DFT results

- titanium zinc oxide (Ti3ZnO) (Cmcm), neutral Ti vacancy (site 1 of 2), 30-atom supercell: r²SCAN largest host-atom relaxation distance 0.112 Å